r2SCAN+rVV10 predicts that an isolated slab with 5 metal-atom layers built from bulk P21/c HfO2 in the (-111) orientation (44 Å² surface cell with 4 O chemisorbed on each side of the slab in a peroxide configuration) (remark: not checked against measurements; the k-mesh can miss a band edge) has a mean IE of the two faces of 7.45 eV, an electron affinity χ (two-surface average) of 4.69 eV and a calculated energy band gap (counting any surface states) of 2.76 eV.

r2SCAN+rVV10 predicts that a free-standing (011) film of 8 cation layers cut from polar orthorhombic (Pca21) ZrO2 (polar axis c, with 3 × (O added as a peroxide) on each face per 38 Å² cell) (remark: the same calculation in HSE06 missed its lab check; the k-mesh can miss a band edge) has an ionisation energy from the bulk band edge (polarisation's positive face) of 7.95 eV and an ionization energy from the bulk VBM at the negative polar surface of 8.77 eV.

r2SCAN+rVV10 gives an isolated slab with 5 metal-atom layers built from bulk P21/c Hf0.5Zr0.5O2 in the (111) orientation (alternating Hf/Zr layers, coverage of 5 H2O per 49 Å² surface cell on each side) (remark: not checked against measurements; some molecules are loosely bound and turn easily; sensitive to the arrangement of H; the k-mesh can miss a band edge) a surface ionization potential on the side where the vacuum level lies higher of 5.49 eV, a depth of the valence band maximum below the lower of the two surface vacuum levels of 5.40 eV, an electron affinity of the surface with the higher vacuum level of 1.09 eV, a depth of the conduction band minimum below the lower of the two surface vacuum levels of 1.00 eV and a calculated energy band gap (counting any surface states) of 4.41 eV.